DFT results

A Zr-on-In substitution (ZrIn) in InSb was studied in DD-RSH-CAM, where its r_min(Zr–Sb), charge state q = +1 equals 2.81 Å and its off-center distance of the Zr dopant, charge state +1 equals 0.14 Å.